First-principles data

Within DFT-LDA, the (001) surface of BaAsF (Cmcm) (thickness t = 10.8 Å) is found to have a N(E) within ~0.2 eV of E_F of 0.169 states/eV per atom.

CeCr2CSi2 (P4/mmm) was studied in DFT (r2SCAN), where its N(E) within ~0.4 eV of E_F equals 1.133 states/eV per atom.

An Y(U) center in ReUB3 (P63/mmc) (site fraction 1/6) was studied in LDA+SOC, where its substitution energy E_sub equals 0.29 eV.

Fe2BaP2O8 (R-3) was studied in DFT (PBEsol), where its volume equals 12.1 A^3/atom.

An isolated sheet of nickel(IV) oxide (P63mc) (layer count 3) was studied in r²SCAN+D3(BJ), where its electron affinity (EA) equals 7.06 eV.

Within TPSS, a neutral Sn interstitial in SnGe4Si7 (P3m1) (36-atom cell, from the pure elements) (remark: doubtful: it includes the strain energy of another functional's geometry) is found to have a formation energy of 2.70 eV.

Within hybrid DFT (HSE06), Pt2K2RbCsTe4 (C2) is found to have a calculated band gap of 1.67 eV.

The (001) surface of Au6CuAl2 (Fmmm) (18.6 Å film) was studied in DFT (r2SCAN), where its N(E) within ~0.2 eV of E_F equals 0.277 states/eV per atom.

Hg2SeS (P21/m) was studied in r²SCAN+D3(BJ), where its isotropic shear modulus μ (Hill approximation) equals 10.22 GPa, its E_VRH equals 26.75 GPa and its Voigt-Reuss-Hill Poisson ratio ν_VRH equals 0.308.

Sn2NbS6 (C2/m) was studied in rVV10, where its calculated band gap equals 0.00 eV.

Within hybrid DFT (HSE06), an Al(i)× center in Al3CuLa2 (P63/mmc) (36-atom supercell) is found to have a N(E) within ~0.4 eV of E_F of 0.405 states/eV per atom.

Within DFT (r2SCAN), the (100) surface of Ba2Au2Sn (Immm) (9.5 Å film) is found to have an E_vac − E_F of 2.71 eV.

Li3NaFr4Te4 (I-42m) was studied in hybrid DFT (HSE06), where its D_calc equals 5.276 g/cm^3, its average nearest-neighbor distance equals 3.245 Å, its length of lattice vector a equals 7.311 Å, its c-axis lattice parameter equals 17.03 Å, its mean separation ⟨d⟩ between sodium and its 4 closest neighbors equals 3.075 Å and its mean separation ⟨d⟩ between lithium and its 4 closest neighbors equals 2.955 Å.

Within vdW-DF3-opt2, RhRuHf2 (P4/mmm) is found to have a Debye temperature from elastic constants of 274.4 K.

Within DFT (PBEsol), the (010) surface of Ni3Sb2As2 (P21/c) (6.4 Å film) is found to have an E_vac − E_F of 4.77 eV.

Within DFT (r2SCAN), the (010) surface of CaCs2ClI3 (Immm) (thickness t = 9.1 Å) is found to have an electron affinity (EA) of 1.29 eV.